BaPbCu2Te4 in Imma by r2SCAN -> mean distance from Pb to its 14 nearest neighbours 3.983 Å